Compound & Space group & System & Functional & Remark & Result \\
\hline
CaLa$_{2}$Cd$_{3}$ & P4/mmm & - & GGA-PBEsol & - & lowest optical phonon at the zone centre (negative if imaginary) 58.14 cm⁻¹ \\
magnesium metavanadate & C2/m & - & GGA-PBEsol & - & lowest optical phonon at the zone centre (negative if imaginary) 92.76 cm⁻¹; mean electronic relative permittivity 4.117; long-wavelength refractive index (mean over directions) 2.029 \\
Mg$_{2}$ZrIn & P4/mmm & - & r²SCAN & - & lowest optical phonon at the zone centre (negative if imaginary) 90.20 cm⁻¹ \\
GaAl$_{3}$P$_{2}$As$_{2}$ & Amm2 & under 4 GPa pressure & GGA-PBEsol & - & lowest optical phonon at the zone centre (negative if imaginary) 65.94 cm⁻¹; mean lattice thermal conductivity at 300 K 34.17 W/(m K); mean lattice thermal conductivity at 300 K with a single isotope of each element 34.68 W/(m K) \\
In$_{4}$GaP$_{2}$Sb$_{3}$ & R3m & - & PET-OMat-S (machine-learned potential) & - & lowest optical phonon at the zone centre (negative if imaginary) 26.09 cm⁻¹ \\
Sr$_{2}$CaGaN$_{3}$ & P4/mmm & - & r²SCAN & doubtful & lowest optical phonon at the zone centre (negative if imaginary) 48.05 cm⁻¹ \\
Ag2HgGeS2Se2 & Fmm2 & - & GGA-PBEsol & - & lowest optical phonon at the zone centre (negative if imaginary) 16.63 cm⁻¹ \\
ordered MgSe$_{0.25}$Te$_{0.75}$ & R3m & - & GGA-PBEsol & - & lowest optical phonon at the zone centre (negative if imaginary) 29.05 cm⁻¹; lattice thermal conductivity across the c axis at 300 K 6.880 W/(m K); lattice thermal conductivity along the c axis at 300 K 5.463 W/(m K) \\
Nb$_{2}$W$_{5}$ & R$\bar{3}$m & +1% isotropic strain within the (0001) plane & PET-MAD-S 1.6 (machine-learned potential) & - & lowest optical phonon at the zone centre (negative if imaginary) 116.3 cm⁻¹ \\
InGa4P5 & R3m & -1% uniaxial strain along [0001] & r²SCAN & - & lowest optical phonon at the zone centre (negative if imaginary) 49.52 cm⁻¹; mean electronic relative permittivity 9.473; long-wavelength refractive index (mean over directions) 3.078 \\
BaCa$_{2}$Sb$_{2}$ & P$\bar{3}$m1 & - & PET-MAD-S 1.6+D3(BJ) (machine-learned potential) & - & lowest optical phonon at the zone centre (negative if imaginary) 76.55 cm⁻¹ \\
VMoNbS$_{6}$ & Cm & -1% isotropic strain within the (001) plane & rVV10 & - & lowest optical phonon at the zone centre (negative if imaginary) 116.1 cm⁻¹ \\
Sr$_{2}$FeO$_{2}$F$_{2}$ & I4/mmm & -3.6% [110] uniaxial strain & PET-OMat-S (machine-learned potential) & - & lowest optical phonon at the zone centre (negative if imaginary) 112.8 cm⁻¹ \\
CaFeMnGe$_{2}$ & I$\bar{4}$m2 & - & PET-OMat-S (machine-learned potential) & - & lowest optical phonon at the zone centre (negative if imaginary) 107.2 cm⁻¹ \\
MoWSe4 & P-6m2 & - & rVV10 & - & lowest optical phonon at the zone centre (negative if imaginary) 22.44 cm⁻¹ \\
CrSbF6 & R-3 & +3% shear strain between [1-100] and [0001] & GGA-PBEsol & - & lowest optical phonon at the zone centre (negative if imaginary) 84.56 cm⁻¹ \\
chloromagnesite (anhydrous magnesium chloride) & - & - & optPBE-vdW & - & lowest optical phonon at the zone centre (negative if imaginary) 153.7 cm⁻¹ \\
cubic lutetium digermanate & - & - & GGA-PBEsol & - & lowest optical phonon at the zone centre (negative if imaginary) 52.99 cm⁻¹; mean electronic relative permittivity 4.491; long-wavelength refractive index (mean over directions) 2.119; birefringence (extraordinary less ordinary index) 0.000 \\
Mg$_{2}$LaHgP$_{3}$ & P6$_{3}$/mmc & +1.2% [11$\bar{2}$0] uniaxial strain & r²SCAN & - & lowest optical phonon at the zone centre (negative if imaginary) 23.04 cm⁻¹ \\
hafnium(IV) oxide & Pa$\bar{3}$ & at the lattice parameters of RuO$_{2}$ & MACE-MPA-0 (machine-learned potential) & - & lowest optical phonon at the zone centre (negative if imaginary) -172.1 cm⁻¹ \\
AgCl3 & R-3m & - & r²SCAN & doubtful: two programs disagree under PBEsol & lowest optical phonon at the zone centre (negative if imaginary) -40.50 cm⁻¹ \\
Be5STe4 & R3m & - & MACE-MPA-0 (machine-learned potential) & - & lowest optical phonon at the zone centre (negative if imaginary) 44.79 cm⁻¹ \\
Ba$_{2}$Zn$_{2}$SiIn & P$\bar{6}$m2 & - & MACE-MPA-0 (machine-learned potential) & - & lowest optical phonon at the zone centre (negative if imaginary) 48.36 cm⁻¹ \\
MgAcSnBr & R$\bar{3}$m & - & rVV10 & - & lowest optical phonon at the zone centre (negative if imaginary) 33.60 cm⁻¹ \\
Hf$_{2}$GeS$_{4}$Se$_{2}$ & Cm & - & r2SCAN+D3(BJ) & - & lowest optical phonon at the zone centre (negative if imaginary) 57.45 cm⁻¹ \\
SrAg$_{2}$SiS$_{3}$Se & P1 & - & r²SCAN & - & lowest optical phonon at the zone centre (negative if imaginary) 48.34 cm⁻¹; mean electronic relative permittivity 5.959; long-wavelength refractive index (mean over directions) 2.441 \\
MgIn2SnAs4 & I-42m & at 1 GPa & GGA-PBEsol & - & lowest optical phonon at the zone centre (negative if imaginary) 50.10 cm⁻¹ \\
Al2TeSe4 & I4/m & -1% biaxial strain in the (001) plane & r²SCAN & - & lowest optical phonon at the zone centre (negative if imaginary) 93.29 cm⁻¹; mean lattice thermal conductivity at 300 K 4.714 W/(m K); lattice thermal conductivity across the c axis at 300 K 3.941 W/(m K); lattice thermal conductivity along the c axis at 300 K 6.261 W/(m K); mean lattice thermal conductivity at 300 K with a single isotope of each element 4.832 W/(m K) \\
PbSnSe$_{2}$ & P4/mmm & - & BEEF-vdW & - & lowest optical phonon at the zone centre (negative if imaginary) -64.92 cm⁻¹ \\
HfTaNbC$_{2}$ & Imm2 & +2% isotropic strain within the (001) plane & GGA-PBEsol & - & lowest optical phonon at the zone centre (negative if imaginary) 120.2 cm⁻¹ \\
scheelite-type silver(I) perrhenate & - & - & GGA-PBEsol & - & lowest optical phonon at the zone centre (negative if imaginary) 63.77 cm⁻¹ \\
MgCdPbZnSe$_{4}$ & I$\bar{4}$ & +1% [110] uniaxial strain & GGA-PBEsol & - & lowest optical phonon at the zone centre (negative if imaginary) 38.44 cm⁻¹; mean electronic relative permittivity 7.200; long-wavelength refractive index (mean over directions) 2.683 \\